Calculated properties

compound; space group; system; functional; remark; result
In4RhIr3; I4/mmm, No. 139; (100) slab, 6.9 Å thick film; DFT (PBEsol); -; surface energy γ 1.29 J m⁻²
SnFe3C; Pm-3m, No. 221; indium substituting for tin (InSn), substituted fraction x = 1/8; SCAN+rVV10; doubtful; net μ_spin per cell 42.07 μB
Cs2AgCuBr3Cl3; Fmm2; -; SG4; -; formation enthalpy -1.03 eV/atom
Co3Fe5; P4/mmm, No. 123; neutral iron-on-cobalt antisite (FeCo) (site 2 of 2), periodic cell with 32 atoms; r2SCAN+rVV10; -; "density of electronic states g(E) within roughly 0.4 eV on either side of the Fermi level 0.352 states/eV per atom; spin polarization near EF -24.30 %; net μ_spin per cell 77.42 μB; largest single-site spin moment (m_max) 2.964 μB"
AgAuYCa; F-43m, No. 216; (110) slab, 10.1 Å thick film; hybrid DFT (HSE06); -; vacuum work function 2.98 eV
Hf3Ti2NbCoSb2; Amm2; -; DFT (r2SCAN); -; "polycrystalline transverse sound velocity 2.761 km/s; elastic Debye temperature θD 342.6 K"
InNbZr2; P4/mmm, No. 123; (110) slab, 12.4 Å thick film; rMS-RPBEl; -; theoretical Eg 0.00 eV
ZnPb5S5Te; Cm, No. 8; -; DFT (r2SCAN); -; "cell length a 24.24 angstrom; unit-cell parameter b 4.223 angstrom; c-axis length 6.800 angstrom"
Ni2CoV3Si3; P3m1, No. 156; neutral vacancy on the nickel sublattice (v_Ni) (next to 1 Si and 7 V), periodic cell with 36 atoms; DFT (r2SCAN); -; "average outward displacement of the defect's nearest neighbors -0.224 angstrom; largest atomic shift in the host crystal 0.377 angstrom"
Ag2CaGeF8; Cmmm, No. 65; (010) slab, 3.8 Å thick film; DFT (PBEsol); -; surface energy γ 0.07 J m⁻²
Cu5Sb; C2/m, No. 12; (010) slab, 5.6 Å thick film; DFT (r2SCAN); -; surface energy γ 1.13 J m⁻²
ordered Ta0.625Nb0.375Co; Cm, No. 8; -; MACE-MPA-0 (machine-learned potential); -; V/N 14.3 Å3/atom
InCu3Au; C2/c, No. 15; -; HISS; -; density of electronic states g(E) within roughly 0.4 eV on either side of the Fermi level 0.209 states/eV per atom
anti-rutile dititanium nitride; -; indium substituting for titanium (InTi), substituted fraction x = 1/16; vdW-DF3-opt1; -; density of electronic states g(E) within roughly 0.4 eV on either side of the Fermi level 0.562 states/eV per atom
Zn2RhTi3; P4mm, No. 99; -; BLYP; -; density of electronic states g(E) within roughly 0.2 eV on either side of the Fermi level 0.731 states/eV per atom
Y4RuIr; C2/c; Au substituting for Ir, 1 in 4; HSEsol; -; density of electronic states g(E) within roughly 0.4 eV on either side of the Fermi level 0.668 states/eV per atom
cubic dimagnesium germanide; -; (111) slab, 14.7 Å thick film; DFT (r2SCAN); -; ionization potential (IP) 3.32 eV
AuLaO; R-3m, No. 166; -; vdW-DF2; -; directionally averaged hole effective mass (harmonic mean) 1.051 m_e
Nb2PdS6; C2/m, No. 12; neutral vacancy on the sulfur sublattice (VS) (site 1 of 3), periodic cell with 27 atoms; r2SCAN+rVV10; -; density of electronic states g(E) within roughly 0.4 eV on either side of the Fermi level 0.283 states/eV per atom
AlFe4Hf; F-43m, No. 216; neutral vacancy on the hafnium sublattice (VHf), supercell size: 24 atoms, reference: pure elements; SevenNet-l3i5 (machine-learned potential); -; defect formation enthalpy ΔHf 3.25 eV
ordered Ga0.4Al0.6P; Cm, No. 8; -; DFT-LDA; -; "absorption edge at α = 10 μm⁻¹ 2.962 eV; reflectance R at λ = 589 nm 31.38 %; refractive index at 589 nm 3.547; optical constant k at λ = 589 nm 0.008; refractive index at 193 nm 1.190; optical constant k at λ = 193 nm 2.761"
ordered Zr0.5Ti0.5Se2; P2/m, No. 10; chlorine substituting for selenium (ClSe) (next to 1 Ti and 2 Zr), substituted fraction x = 1/16; r2SCAN+D3(BJ); -; ΔE_sub -0.95 eV
Ga8As5Sb3; P-4; neutral Sb-on-As antisite (site 1 of 4), 32-atom cell; mBJ; -; "theoretical largest gap near EF 0.989 eV; theoretical ε(lowest unoccupied) − ε(highest occupied) 0.989 eV"
InHgPSe; R3m, No. 160; (11-20) slab, 12.6 Å thick film; hybrid DFT (HSE06); -; "mean nearest-neighbor separation 2.528 angstrom; vertical distance between the film's topmost and bottommost nuclei 11.12 angstrom; separation of the closest pair of atoms 2.454 angstrom"